Computed values

Within r2SCAN-D4//ωB97X-D3(BJ), gaseous IrMeF3⁻ (triplet, anion of: trifluoro(methyl)iridium) (remark: the singlet is spin-contaminated, so the true gap is probably about twice this) is found to have an electronic energy difference (singlet minus triplet) of 0.36 eV.

Within r2SCAN-D4//ωB97X-D3(BJ), gaseous TiO(OH)⁻ (triplet, anion of: hydroxooxotitanium) (remark: the singlet is spin-contaminated, so the true gap may differ much; a ground state's spin is unsure) is found to have an electronic energy difference (singlet minus triplet) of 0.01 eV.

Within r2SCAN-D4//ωB97X-D3(BJ), gaseous Ru(O2CH)⁺ (triplet, cation of: (formato)ruthenium) (remark: the singlet is spin-contaminated, so the true gap is probably about twice this) is found to have an electronic energy difference (singlet minus triplet) of 0.32 eV.

gaseous ZrCpBr2⁻ (triplet, anion of: dibromo(cyclopentadienyl)zirconium) was studied in r2SCAN-D4//ωB97X-D3(BJ) (remark: the singlet is spin-contaminated, so the true gap may differ much; a ground state's spin is unsure), where its electronic energy difference (singlet minus triplet) equals 0.15 eV.

Within r2SCAN-D4//ωB97X-D3(BJ), gaseous WCl3(OH) (name: trichloro(hydroxo)tungsten) (remark: the singlet is spin-contaminated, so the true gap is probably about twice this) is found to have an electronic energy difference (singlet minus triplet) of 0.33 eV.

gaseous TaH (name: tantalum monohydride) was studied in ωB97M-V//ωB97X-D3(BJ) (remark: the singlet is spin-contaminated, so the true gap is probably about twice this; a ground state's spin is unsure), where its electronic energy difference (singlet minus triplet) equals 0.34 eV.

gaseous TaH2Cl2⁻ (triplet, anion of: dichlorodihydridotantalum) was studied in PBE0-D3(BJ)//ωB97X-D3(BJ) (remark: the singlet is spin-contaminated, so the true gap is probably about twice this), where its electronic energy difference (singlet minus triplet) equals 0.28 eV.

gaseous MoO2(acac)⁻ (triplet, anion of: (acetylacetonato)dioxomolybdenum) was studied in r2SCAN-D4//ωB97X-D3(BJ) (remark: the singlet is spin-contaminated, so the true gap is probably about twice this; a ground state's spin is unsure), where its electronic energy difference (singlet minus triplet) equals 0.05 eV.

Within PBE0-D3(BJ)//ωB97X-D3(BJ), gaseous Hf(MeCp)2 (name: bis(methylcyclopentadienyl)hafnium) (remark: the singlet is spin-contaminated, so the true gap is probably about twice this; a ground state's spin is unsure) is found to have an electronic energy difference (singlet minus triplet) of 0.06 eV.

Within B2GP-PLYP-D3(BJ)//ωB97X-D3(BJ), gaseous VO⁺ (triplet, cation of: vanadium monoxide) (remark: the singlet is spin-contaminated, so the true gap is probably about twice this) is found to have an electronic energy difference (singlet minus triplet) of 0.26 eV.

gaseous PO⁻ (triplet, anion of: phosphorus monoxide) was studied in B2GP-PLYP-D3(BJ)//ωB97X-D3(BJ) (remark: the singlet is spin-contaminated, so the true gap is probably about twice this), where its electronic energy difference (singlet minus triplet) equals 0.25 eV.

gaseous Ta(NMe2)2⁻ (triplet, anion of: bis(dimethylamido)tantalum) was studied in r2SCAN-D4//ωB97X-D3(BJ) (remark: the singlet is spin-contaminated, so the true gap is probably about twice this), where its electronic energy difference (singlet minus triplet) equals -0.01 eV.

gaseous Si(NSi2H6)⁻ (triplet, anion of: (disilylamido)silicon) was studied in B2GP-PLYP-D3(BJ)//ωB97X-D3(BJ) (remark: the singlet is spin-contaminated, so the true gap is probably about twice this), where its electronic energy difference (singlet minus triplet) equals 0.18 eV.

Within PBE0-D3(BJ)//ωB97X-D3(BJ), gaseous Mo(NtBu)(NMe2)⁻ (triplet, anion of: (tert-butylimido)(dimethylamido)molybdenum) (remark: the singlet is spin-contaminated, so the true gap is probably about twice this) is found to have an electronic energy difference (singlet minus triplet) of 0.28 eV.

gaseous RuH⁻ (triplet, anion of: ruthenium monohydride) was studied in B2GP-PLYP-D3(BJ)//ωB97X-D3(BJ) (remark: the singlet is spin-contaminated, so the true gap is probably about twice this), where its electronic energy difference (singlet minus triplet) equals 0.33 eV.

gaseous ZrMe(OMe) (name: methoxo(methyl)zirconium) was studied in r2SCAN-D4//ωB97X-D3(BJ) (remark: the singlet is spin-contaminated, so the true gap may differ much; a ground state's spin is unsure), where its electronic energy difference (singlet minus triplet) equals 0.05 eV.

Within B2GP-PLYP-D3(BJ)//ωB97X-D3(BJ), gaseous V(OMe)2⁺ (triplet, cation of: dimethoxovanadium) (remark: the singlet is spin-contaminated, so the true gap is probably about twice this) is found to have an electronic energy difference (singlet minus triplet) of 0.37 eV.

gaseous VI2⁺ (triplet, cation of: vanadium diiodide) was studied in r2SCAN-D4//ωB97X-D3(BJ) (remark: the singlet is spin-contaminated, so the true gap is probably about twice this), where its electronic energy difference (singlet minus triplet) equals 0.51 eV.

Within B2GP-PLYP-D3(BJ)//ωB97X-D3(BJ), gaseous MoHCl3 (name: trichlorohydridomolybdenum) (remark: the singlet is spin-contaminated, so the true gap is probably about twice this) is found to have an electronic energy difference (singlet minus triplet) of 0.38 eV.

Within PBE0-D3(BJ)//ωB97X-D3(BJ), gaseous Mo(NtBu)(NH2)⁺ (triplet, cation of: amido(tert-butylimido)molybdenum) (remark: the singlet is spin-contaminated, so the true gap is probably about twice this) is found to have an electronic energy difference (singlet minus triplet) of 0.39 eV.

Within PBE0-D3(BJ)//ωB97X-D3(BJ), gaseous Rh(CNMe)⁺ (triplet, cation of: (methyl isocyanide)rhodium) (remark: the singlet is spin-contaminated, so the true gap is probably about twice this) is found to have an electronic energy difference (singlet minus triplet) of 0.25 eV.

gaseous MoMe(CO)2⁻ (triplet, anion of: dicarbonyl(methyl)molybdenum) was studied in PBE0-D3(BJ)//ωB97X-D3(BJ) (remark: a ground state's spin is unsure), where its electronic energy difference (singlet minus triplet) equals 0.05 eV.

gaseous Ni(EtCp)H (name: (ethylcyclopentadienyl)hydridonickel) was studied in ωB97M-V//ωB97X-D3(BJ) (remark: the singlet is spin-contaminated, so the true gap is probably about twice this), where its electronic energy difference (singlet minus triplet) equals 0.41 eV.

gaseous ZrEtCl (name: chloro(ethyl)zirconium) was studied in ωB97M-V//ωB97X-D3(BJ) (remark: the singlet is spin-contaminated, so the true gap may differ much; a ground state's spin is unsure), where its electronic energy difference (singlet minus triplet) equals 0.05 eV.

gaseous MoOCl(OtBu) (name: (tert-butoxo)chlorooxomolybdenum) was studied in r2SCAN-D4//ωB97X-D3(BJ) (remark: the singlet is spin-contaminated, so the true gap may differ much), where its electronic energy difference (singlet minus triplet) equals 0.14 eV.

gaseous ReO2⁻ (triplet, anion of: rhenium dioxide) was studied in ωB97M-V//ωB97X-D3(BJ) (remark: the singlet is spin-contaminated, so the true gap is probably about twice this), where its electronic energy difference (singlet minus triplet) equals 0.33 eV.

Within PBE0-D3(BJ)//ωB97X-D3(BJ), gaseous ReMe3 (name: trimethylrhenium) (remark: the singlet is spin-contaminated, so the true gap is probably about twice this) is found to have an electronic energy difference (singlet minus triplet) of 0.37 eV.

Within PBE0-D3(BJ)//ωB97X-D3(BJ), gaseous NS⁻ (triplet, anion of: nitrogen monosulfide) (remark: the singlet is spin-contaminated, so the true gap is probably about twice this) is found to have an electronic energy difference (singlet minus triplet) of 0.31 eV.

Within PBE0-D3(BJ)//ωB97X-D3(BJ), gaseous Ni(OH)(acac) (name: (acetylacetonato)(hydroxo)nickel) (remark: the singlet is spin-contaminated, so the true gap may differ much) is found to have an electronic energy difference (singlet minus triplet) of 0.38 eV.

Within PBE0-D3(BJ)//ωB97X-D3(BJ), gaseous IrBr(CO) (name: bromo(carbonyl)iridium) (remark: the singlet is spin-contaminated, so the true gap is probably about twice this) is found to have an electronic energy difference (singlet minus triplet) of 0.25 eV.

gaseous Mo(NtBu)Br⁻ (triplet, anion of: bromo(tert-butylimido)molybdenum) was studied in r2SCAN-D4//ωB97X-D3(BJ) (remark: the singlet is spin-contaminated, so the true gap is probably about twice this), where its electronic energy difference (singlet minus triplet) equals 0.04 eV.

gaseous RhS⁻ (triplet, anion of: rhodium monosulfide) was studied in ωB97M-V//ωB97X-D3(BJ) (remark: the singlet is spin-contaminated, so the true gap is probably about twice this), where its electronic energy difference (singlet minus triplet) equals 0.28 eV.